First-principles data

According to DFT-HSE06, In<sub>2</sub>NTi<sub>6</sub> in P-3m1, No. 164 has a density of states within about 0.4 eV of the Fermi energy of 0.737 states/eV per atom.
At the mBEEF level, Pb<sub>Al</sub> (site 1 of 2) in ordered In<sub>0.125</sub>Ga<sub>0.625</sub>Al<sub>0.25</sub>As in R3m, No. 160 (1/6 substitution) (remark: doubtful: it includes the strain energy of another functional's geometry) shows an energy of substitution of 2.27 eV.
According to DFT-r2SCAN, the (101) surface of Zr4CuGa in P4/mcc (4.1 Å film) has an E<sub>surf</sub> of 1.74 J/m2.
According to DFT-PBEsol, a (101)-oriented slab of Cr<sub>8</sub>Mo (approx. thickness: 8 Å, orientation: {310} (parent cubic basis), substitution: W for outermost Cr) has a density of states within about 0.2 eV of the Fermi energy of 0.950 states/eV per atom.